First-principles data

crystal; symmetry; method; heat of formation [eV/atom]
V2Nb3N5; P-6m2, no. 187; PBEsol; -1.28